{"compound": "clean (100) surface of germanium with p(2×2) ordering of buckled dimers", "system": "C atom (in CH3AlCl; bonded to 3 H and Al) of reacted AlMe2Cl (split into CH3AlCl (on Ge) and CH3 (on Ge)), adsorbate coverage of 0.78 per nm²", "method": "r²SCAN ΔSCF on r²SCAN+rVV10 geometries", "remark": "its lab check passed, but had no case like this; other products may be lower", "C 1s core ionization energy (relative to the vacuum level of the surface with no adsorbate, calibrated using one experimental peak) [eV]": 287.75}
{"compound": "wurtzite GaN with O on 12.5% of the anion sites and compensating vacancies on 4.17% of the cation sites", "system": "stress-free, Ga46N42O6 cell, single domain", "method": "GGA-PBEsol", "remark": "the same calculation in r2SCAN+rVV10 missed its lab check", "piezo coefficient d33 [pm/V]": 3.0, "piezo coefficient d31 [pm/V]": -1.6, "piezo coefficient d15 [pm/V]": -3.6, "d33,f piezo coefficient of a clamped thin film (c-axis direction) [pm/V]": 2.23}
{"compound": "adsorbed Al(CH3)2Br on Mo(111)", "method": "rev-vdW-DF2", "remark": "this method missed its lab check", "adsorbate binding energy (negative = attractive) [eV]": -3.37, "formation energy w.r.t. Al(s) + HBr(g) + CH4(g) + H2(g) [eV]": -3.21}
{"compound": "tetragonal (P42/nmc) ZrO2 with La on 12.5% of the cation sites and Ta on 12.5% of the cation sites", "system": "stress-free, one quasi-random Zr24La4Ta4O64 cell", "method": "r²SCAN+rVV10", "effective coordination number (ECN) of O": 3.0, "mean bond length of oxygen atoms [angstrom]": 2.139}